1. TiN(100) (clean surface), inhibitor layer of (diethylamino)trimethylsilane (bound by SiMe3(NEt2) → SiC7H18N* + ½ H2), in-plane cell area 1.78 nm²: optB88-vdW//r²SCAN+rVV10 (remark: r2SCAN+rVV10 missed its lab check on layers' densities and losses; this layer may not form) saturation uptake per unit area, until sites run out or further molecules gain over 0.5 eV less than the first 2.2 molecules per nm²
2. amorphous Al₂O₃ surface with an OH density of 7.2 nm⁻², inhibitor layer of hexafluoroacetylacetone (enol) (bound by Hhfac + OH* → C5HO2F6* + H2O), in-plane cell area 1.11 nm²: optB88-vdW//r²SCAN+rVV10 (remark: r2SCAN+rVV10 missed its lab check on layers' densities and losses; one patch of a glass that a learned potential made; the slab has a lower form) saturation uptake per unit area, until sites run out or further molecules gain over 1.0 eV less than the first 2.7 molecules per nm²
3. amorphous TiO2 with 4.1 OH per nm², inhibitor layer of 3-hexyne (bound by hexyne + H* → C6H11*), 1.46 nm² cell: optB88-vdW//r²SCAN+rVV10 (remark: r2SCAN+rVV10 missed its lab check on layers' densities and losses; one patch of a glass that a learned potential made; sensitive to the site) saturation uptake per unit area, until sites run out or further molecules gain over 0.7 eV less than the first 2.7 molecules per nm²
4. pristine W(110), inhibitor layer of dichlorodimethylsilane (bound by SiMe2Cl2 → SiC2H6* + 2 Cl*), in-plane cell area 1.48 nm²: RPBE//r²SCAN+rVV10 (remark: r2SCAN+rVV10 missed its lab check on layers' densities and losses; its electronic state is in doubt) saturation uptake per unit area, until sites run out or further molecules gain over 0.7 eV less than the first 1.3 molecules per nm²